| crystal | symmetry | theory | alloy formation enthalpy from the Pm parent compounds AlSn3C3N and AlGe3C3N [meV atom⁻¹] |
|---|---|---|---|
| AlSn2GeC3N | Pm | LDA | 0.971 |